{"formula": "tetraarsenic tetrasulfide", "sg": "I-42m", "xc": "r²SCAN+rVV10", "rigidity modulus [GPa]": 6, "tensile modulus [GPa]": 15}
{"formula": "TiNb2B", "sg": "Cmcm", "xc": "r2SCAN", "rigidity modulus [GPa]": 56, "tensile modulus [GPa]": 153}
{"formula": "GaCr2Te4", "sg": "Fd-3m", "xc": "r2SCAN", "rigidity modulus [GPa]": 22, "tensile modulus [GPa]": 57}
{"formula": "Pd3Au2Cd", "sg": "P4/nmm", "xc": "r2SCAN", "rigidity modulus [GPa]": 37, "tensile modulus [GPa]": 102}
{"formula": "Li2CdSi", "sg": "F-43m", "xc": "r²SCAN+rVV10", "rigidity modulus [GPa]": 42, "tensile modulus [GPa]": 99}
{"formula": "YZr2TaO8", "sg": "P2/c", "xc": "r2SCAN", "rigidity modulus [GPa]": 79, "tensile modulus [GPa]": 205}
{"formula": "TaNiRuB2", "sg": "Imm2", "xc": "r2SCAN", "rigidity modulus [GPa]": 170, "tensile modulus [GPa]": 431}
{"formula": "RaHfTe3", "sg": "Pnma", "xc": "r²SCAN+rVV10", "rigidity modulus [GPa]": 24, "tensile modulus [GPa]": 61}